We ran r²SCAN on Ga2TeS2 (I41md) and found that its E_f is -0.70 eV per atom.
When K4BeP2 (R-3m) is calculated with r²SCAN, the E_f is -0.52 eV per atom.
We ran r²SCAN on SrSnP (P4/nmm) and found that its volume per atom is 28.7 Å^3/atom.
When VSiO3 (R-3) is calculated with r²SCAN+U, the E_f is -2.65 eV per atom.
When Sr5In3 (I4/mcm) is calculated with r²SCAN, the ħω_p (r²SCAN) is 2.08 eV, the 300 K resistivity of 8-nm-wide square nanowires calculated with the r²SCAN functional is 123.5 uOhm cm, the electrical resistivity due to phonon scattering at 77 K, calculated with Ziman's formula and the r2SCAN functional is 19.99 uOhm cm, the Drude momentum relaxation time at T = 300 K calculated with r²SCAN is 12.9 fs, the temperature coefficient of the phonon-limited resistivity at 300 K in r2SCAN is 0.339 % per K and the resistivity anisotropy ρ_max/ρ_min (r2SCAN) is 1.04.
When monoclinic aluminum niobate is calculated with r²SCAN, the E_f is -3.10 eV per atom.
When Ti3SiN (Cmcm) is calculated with r²SCAN, the crystal density is 4.74 g/cc, the energy relative to competing phases is -38 meV/atom, the crystal binding energy relative to isolated atoms is 5.99 eV per atom and the density of states at the Fermi level is 0.46 per eV per atom.
When Sm2PdGa3 (Cm) is calculated with r²SCAN, the volume per atom is 20.7 Å^3/atom.
When an Er2Te4O11(101) slab (C2/c) is calculated with r²SCAN, the surface energy per unit area is 0.38 J m-2.
When Y2CuO4 (Cmce) is calculated with r²SCAN+U, the net magnetization is 0.00 μ_B/atom.
We ran r²SCAN on CaPb3 (Pm-3m) and found that its modulus of rigidity is 19 GPa and its Young's modulus is 51 GPa.
We ran r²SCANh on X2-Sc2SiO5 (C2/c) and found that its volume per atom is 11.7 Å^3/atom.